Computed values

A neutral niobium vacancy (site 7 of 8) in trigonal Nb₄CP₃ (#156) (pure-element reservoirs, 48-atom supercell) was studied in r2SCAN+rVV10 (remark: doubtful: it includes the strain energy of another functional's geometry), where its defect formation energy equals 1.62 eV.